First-principles data

Ti(OMe)4 adsorbed on bare NiSi(010), in the setting Pnma, whose b is the shortest axis, coverage 0.89 per nm², intact; r2SCAN+rVV10 (remark: partly dissociated, with a bond stretched by over 18%; the thin slab distorts; the surface is metastable, as it has a lower form); shortest bond from adsorbate Ti to surface Ni: 2.36 Å; shortest bond from adsorbate O to surface Si: 1.73 Å; largest change in Ti-O bond length on adsorption: 0.405 Å; largest change in C-O bond length on adsorption: 0.036 Å